Computed values

At the r²SCAN ΔSCF on HSE06 geometries level, an O atom (bonded to 4 Al at 1.81 to 1.99 Å; 3.9 Å from the defect's centre; 3.2 Å into the amorphous Al2O3 from the interface) at an O vacancy (charge +2; 5.8 Å into the amorphous Al2O3 from the interface) in a stack of Al2O3 film on a cation-terminated (001) In0.5Ga0.5As substrate (remark: atoms' shifts narrowly missed their lab check; one small model of the interface; the alloy is an ordered stand-in; atoms move off their sites) shows a ΔEB(O 1s) referenced to the average line position inside the a-Al2O3 layer without the defect of 0.76 eV.
At the r²SCAN ΔSCF on HSE06+D3(BJ) geometries level, an O atom (bonded to 2 Si at 1.62 to 1.63 Å with an angle of 133°; 7.9 Å into the amorphous SiO2 from the interface) in a stack of amorphous SiO2 on monolayer MoS2 (remark: atoms' shifts narrowly missed their lab check; one small model of the interface) shows an O 1s BE shift (reference: mean peak position inside the amorphous SiO2 film) of -0.01 eV.
At the r²SCAN ΔSCF on r²SCAN+rVV10 geometries level, an O atom (in CO; bonded to C, and to Mo of the surface) of reacted COS (split into CO (on Mo) and S (on Mo)) on pristine Mo(110) (surface coverage 0.89 nm⁻²) (remark: not checked against measurements; other products may be lower) shows an O 1s binding energy shift relative to O bonded to C in gas-phase COS (work function of the adsorbate-free surface added) of -4.85 eV, an initial-state term of ΔEB(O 1s) relative to O attached to C in COS gas, after adding the work function Φ of the adsorbate-free surface of -0.69 eV and a core-hole screening part of the O 1s CLS relative to O bonded to C in an isolated COS molecule, with the pre-adsorption surface work function added to the binding energy of -4.16 eV.
At the HSE06 ΔSCF on r²SCAN geometries level, an O atom (neighbours Zn at 1.87 Å (which has 3 O), Ga at 1.94 Å (5 O), In at 2.18 Å (6 O), Ga at 2.20 Å (5 O); 2.79 Å from the defect) at an O vacancy (charge +2; the missing O was bonded to 1 Ga and 2 Zn; nearest metals Zn at 2.2 Å, Zn at 2.4 Å, Ga at 2.5 Å, Ga at 2.7 Å and Ga at 2.7 Å) in amorphous InGaZnO4 quenched at 270 K/ps (remark: not checked against measurements; a learned potential made the glass; includes a lasting rearrangement of the glass; without the cell's charged background, about 0.2 eV higher per unit of positive charge) shows an O 1s core-level shift (CLS) from the mean O binding energy in the pristine film of 0.49 eV.
According to LAK ΔSCF on r²SCAN geometries, an O atom (neighbours Ga at 1.88 Å (which has 4 O), Ga at 1.91 Å (4 O), Ga at 1.96 Å (5 O)) in amorphous In-Ga-Zn oxide (In:Ga:Zn = 1:3:2) (defect-free, quenched sample 4) (remark: not checked against measurements; a learned potential made the glass) has an O 1s core-level shift (CLS) from the mean O binding energy in the pristine film of 0.12 eV.
According to r²SCAN ΔSCF, an O atom (of a hydroxyl; neighbours Ga at 1.96 Å (which has 5 O), In at 2.15 Å (6 O); H at 0.995 Å; 1.0 Å from the defect) at interstitial H (charge +1; as a hydroxyl; nearest metals Ga at 2.4 Å, Ga at 2.5 Å, In at 2.5 Å, Ga at 2.8 Å and Ga at 2.9 Å) in amorphous oxide of In and Ga in the atomic ratio 1:5 (remark: a learned potential made the glass; without the cell's charged background, about 0.2 eV higher per unit of positive charge) has an O 1s core-level shift (CLS) from the mean O binding energy in the pristine film of 1.38 eV.
At the LAK ΔSCF on r²SCAN geometries level, an O atom (neighbours In at 2.16 Å (which has 5 O), In at 2.18 Å (5 O), In at 2.29 Å (6 O), In at 2.32 Å (7 O)) in amorphous In-Ga-Zn oxide (In:Ga:Zn = 10:1:1) (defect-free, quenched sample 2) (remark: not checked against measurements; a learned potential made the glass) shows an O 1s core-level shift (CLS) from the mean O binding energy in the pristine film of 0.41 eV.
At the HSE06 ΔSCF level, an O atom (bonded to 2 Ga at 1.90 to 2.06 Å, 1 Hf at 2.17 Å and 1 In at 2.29 Å; 0.9 Å into the amorphous InGa3Zn2O8 from the interface) in a stack of a-HfO2/a-InGa3Zn2O8 stack (remark: atoms' shifts narrowly missed their lab check; one small model of the interface) shows an O 1s BE shift (reference: mean peak position inside the amorphous InGa3Zn2O8 film) of 0.36 eV.
At the r²SCAN ΔSCF on HSE06 geometries level, an O atom (bonded to 1 Ga at 1.89 Å, 2 Zn at 2.05 to 2.06 Å and 1 In at 2.29 Å; 2.5 Å from the defect's centre; 5.7 Å into the amorphous InGaZnO4 from the interface) at an O vacancy (charge 0; 6.4 Å into the amorphous InGaZnO4 from the interface) in a stack of a-Al2O3/a-InGaZnO4 stack (remark: atoms' shifts narrowly missed their lab check; one small model of the interface) shows an O 1s CLS vs. the same atom with the defect absent of 0.24 eV.
At the LAK ΔSCF on r²SCAN geometries level, an O atom (bonded to 2 Ti at 1.92 to 2.09 Å and 1 Zr at 2.03 Å; 2.5 Å from the defect's centre; 1.8 Å into the amorphous ZrO2 from the electrode's outer plane) at interstitial O (1.7 Å into the amorphous ZrO2 from the electrode's outer plane) in a stack of TiN(001)/amorphous ZrO2/TiN(001) with an excess of 5.2 O atoms nm⁻² (remark: atoms' shifts narrowly missed their lab check; one small model of the interface; includes a wider rearrangement of the stack; atoms move off their sites; the shift's zero is unsure by a few tenths of an eV) shows a ΔBE(O 1s) vs. the defect-free a-ZrO2 average at 3–5.5 Å from the metal of -0.43 eV.
At the LAK ΔSCF on r²SCAN geometries level, an O atom (bonded to 3 Al at 1.78 to 1.91 Å; 5.0 Å into the amorphous Al2O3 from the electrode's outer plane) in a stack of amorphous Al2O3 between Ru(0001) electrodes (remark: atoms' shifts narrowly missed their lab check; one small model of the interface; the stack has a lower, rebuilt form; the shift's zero is unsure by a few tenths of an eV) shows a core-level shift (CLS) of O 1s from its mean binding energy in amorphous Al2O3 between 3 and 5.5 Å from the metal of -0.34 eV.
At the LAK ΔSCF on r²SCAN geometries level, an O atom (neighbours Zn at 1.89 Å (which has 3 O), Zn at 1.98 Å (4 O), Zn at 2.06 Å (4 O), Zn at 2.17 Å (3 O); 3.3 Å from the defect) at an O vacancy holding one H (charge -1; as H on metal; the missing O was bonded to 4 Zn; nearest metals Zn at 1.7 Å, Zn at 2.1 Å, Zn at 2.2 Å, Zn at 2.7 Å and Ga at 3.1 Å) in amorphous oxide of Ga and Zn in the atomic ratio 1:5 (remark: not checked against measurements; a learned potential made the glass; it may ionize in a larger cell; metals trap two of the electrons, and in HSE06 such forms are almost never as stable as charge +1; without the cell's charged background, about 0.2 eV higher per unit of positive charge) shows an O 1s core-level shift (CLS) from the mean O binding energy in the pristine film of -0.59 eV.
At the HSE06 ΔSCF on r²SCAN geometries level, an O atom (neighbours Ga at 1.81 Å (which has 4 O), In at 2.18 Å (6 O), In at 2.20 Å (5 O); 2.52 Å from the defect) at an O vacancy (charge +2; the missing O was bonded to 3 In and 1 Ga; nearest metals In at 2.2 Å, Ga at 2.2 Å, In at 2.4 Å, In at 2.7 Å and Zn at 3.0 Å) in amorphous In-Ga-Zn-O (In:Ga:Zn = 4:1:1) (remark: not checked against measurements; a learned potential made the glass; includes a lasting rearrangement of the glass; without the cell's charged background, about 0.2 eV higher per unit of positive charge) shows an O 1s core-level shift (CLS) from the mean O binding energy in the pristine film of 0.30 eV.
At the LAK ΔSCF on r²SCAN geometries level, an O atom (neighbours Ga at 1.89 Å (which has 4 O), Ga at 1.91 Å (4 O), Ga at 1.96 Å (5 O); 2.47 Å from the defect) at an O vacancy (charge +2; the missing O was bonded to 3 Ga; nearest metals Ga at 2.2 Å, Ga at 2.2 Å, Ga at 2.8 Å, Ga at 3.3 Å and Zn at 3.4 Å) in amorphous oxide of Ga and Zn in the atomic ratio 2:1 (remark: not checked against measurements; a learned potential made the glass; includes a lasting rearrangement of the glass; without the cell's charged background, about 0.2 eV higher per unit of positive charge) shows an O 1s core-level shift (CLS) from the mean O binding energy in the pristine film of 0.19 eV.
According to r²SCAN ΔSCF, a Pb-for-Al substitution in alpha-Al2O3 (charge -1, atom: O with 3 Al at 1.78 to 1.89 Å, 1 Pb at 2.19 Å and 1 O at 2.28 Å, 2.2 Å from the defect) (remark: such values missed their lab check) has an O 1s core-level binding energy shift from the defect-free crystal of -1.40 eV, an initial-state term of ΔEB(O 1s) (defective minus perfect crystal) of -1.16 eV and a final-state contribution to the O 1s core-level shift relative to the perfect crystal of -0.24 eV.
At the PBEsol ΔSCF on r²SCAN geometries level, an O vacancy complexed with a Zr-for-Hf substitution in monoclinic HfO2 [#14] (charge 0, on the O site with 4 Hf at 2.14 to 2.25 Å, atom: O with 3 Hf at 2.16 to 2.21 Å and 1 Zr at 2.22 Å, 2.2 Å from the defect) (remark: such values missed their lab check) shows an O 1s core-level shift relative to the same site in the perfect crystal of 0.04 eV and an O 1s core-level binding energy shift relative to the average over O sites in the perfect crystal of 0.28 eV.
According to r²SCAN ΔSCF, an O atom (neighbours Zn at 1.96 Å (which has 4 O), In at 2.17 Å (6 O), In at 2.20 Å (6 O), In at 2.22 Å (6 O)) in amorphous In-Ga-Zn-O (In:Ga:Zn = 2:1:3) (defect-free, melt-quenched sample 1) (remark: not checked against measurements; a learned potential made the glass) has an O 1s core-level shift (CLS) from the mean O binding energy in the pristine film of 0.18 eV.
At the PBEsol ΔSCF on r²SCAN geometries level, an added O atom (bonded to 4 Ti at 1.91 to 2.00 Å; 2.6 Å into the electrode from the electrode's outer plane that the polarization points towards) at interstitial O (2.6 Å into the electrode from the electrode's outer plane that the polarization points towards) in a stack of orthorhombic Hf0.5Zr0.5O2 thin film between (111)-oriented TiN electrodes, with 5.6 additional oxygen atoms per square nanometer (remark: atoms' shifts narrowly missed their lab check; one small model of the interface; the oxide has a head-to-head domain wall; the shift's zero is unsure by a few tenths of an eV; includes this model's interface dipole) shows a core-level O 1s binding-energy shift (relative to the mean line 3 to 5.5 Å from the metal in the orthorhombic Hf0.5Zr0.5O2 without the defect) of -1.33 eV, an initial-state part of the O 1s shift (relative to the mean line 3 to 5.5 Å from the metal in the orthorhombic Hf0.5Zr0.5O2 without the defect) of -0.59 eV and a final-state (screening) part of the O 1s shift (relative to the mean line 3 to 5.5 Å from the metal in the orthorhombic Hf0.5Zr0.5O2 without the defect) of -0.74 eV.
At the r²SCAN ΔSCF level, an O atom (neighbours Zn at 1.99 Å (which has 3 O), In at 2.07 Å (6 O), In at 2.19 Å (6 O), In at 2.47 Å (7 O); 2.87 Å from the defect) at interstitial H (charge -1; as H on metal; nearest metals Zn at 1.6 Å, Zn at 1.7 Å, In at 2.6 Å, In at 2.7 Å and In at 3.5 Å) in amorphous In-Ga-Zn-O (In:Ga:Zn = 3:1:1) (remark: not checked against measurements; a learned potential made the glass; usually not the lowest form at this charge; includes a lasting rearrangement of the glass; without the cell's charged background, about 0.2 eV higher per unit of positive charge) shows an O 1s core-level shift (CLS) from the mean O binding energy in the pristine film of -0.57 eV.
According to HSE06 ΔSCF on r²SCAN geometries, a S-for-O substitution complexed with a Ga-for-Si substitution in α-quartz SiO2 (charge -1, atom: O with 1 Si at 1.58 Å and 1 Ga at 1.82 Å, 1.8 Å from the defect) (remark: such values missed their lab check) has an O 1s core-level binding energy shift from the defect-free crystal of -2.45 eV.
At the HSE06 ΔSCF on r²SCAN geometries level, an O atom (neighbours Ga at 1.92 Å (which has 6 O), In at 2.01 Å (5 O), In at 2.06 Å (4 O); 3.33 Å from the defect) at an O vacancy holding one H (charge -1; as H on metal; the missing O was bonded to 3 In and 1 Zn; nearest metals Zn at 1.9 Å, In at 2.2 Å, In at 2.2 Å, In at 2.8 Å and Zn at 3.5 Å) in amorphous In-Ga-Zn-O (In:Ga:Zn = 2:1:1) (remark: not checked against measurements; a learned potential made the glass; it may ionize in a larger cell; metals trap two of the electrons, and in HSE06 such forms are almost never as stable as charge +1; without the cell's charged background, about 0.2 eV higher per unit of positive charge) shows an O 1s core-level shift (CLS) from the mean O binding energy in the pristine film of -0.09 eV.
At the PBEsol ΔSCF on r²SCAN+rVV10 geometries level, an O atom (in OH; bonded to H, and to Al of the surface) of reacted H2O (split into OH (on Al) and H (on N)) on bare AlN(10-10) (coverage 1.08 per nm²) (remark: not checked against measurements; other products may be lower) shows an O 1s BE shift from O with 2 bonded H neighbors in H2O vapor of -4.21 eV.
According to PBEsol ΔSCF on r²SCAN+rVV10 geometries, an O atom (in H2O2; bonded to H and O; donating an H bond to O) of reacted O3 (split into H2O2 (with H2 from the slab, on Ru) and O (on Ru)) on Ru(0001) fully covered with fcc-site H (surface coverage 0.99 nm⁻²) (remark: not checked against measurements; other products may be lower) has a core-level O 1s binding-energy shift (relative to O bonded to 2 O in gaseous O3, after adding the adsorbate-free surface's work function) of -10.52 eV.
According to LAK ΔSCF on r²SCAN geometries, an O atom (neighbours Ga at 1.86 Å (which has 4 O), Zn at 1.96 Å (4 O), In at 2.22 Å (6 O), In at 2.41 Å (6 O)) in amorphous In-Ga-Zn-O (In:Ga:Zn = 5:1:3) (defect-free, melt-quenched sample 4) (remark: not checked against measurements; a learned potential made the glass) has an O 1s core-level shift (CLS) from the mean O binding energy in the pristine film of 0.15 eV.